First-principles data

## iron (Im-3m, #229), B trapped at a vacancy, ferromagnetic state, B–Fe coordination number 14
PBEsol on rescaled RPBE geometries results
remark: not checked against measurements
E_b of interstitial B to the vacancy (no ZPE, E_b > 0 for attraction): 2.87 eV
B–vacancy binding energy (relative to interstitial B, positive for attraction, including RPBE zero-point energy): 2.95 eV

## Ni2Al3 intermetallic (P-3m1, #164), B trapped at a vacancy of Al, lowest-energy Al site, B coordinated by 6 Ni and 6 Al
r²SCAN+rVV10 on rescaled r²SCAN geometries results
remark: not checked against measurements; the lowest interstitial has a host atom off its site, which may take a high barrier to reach; in the undisturbed crystal it would dissolve less, bind to vacancies more strongly and perhaps move faster
E_b of interstitial B to the vacancy (no ZPE, E_b > 0 for attraction): 2.86 eV
zero-point-corrected vacancy binding energy E_bind of interstitial B (ZPE from r2SCAN, positive when binding is favorable): 2.87 eV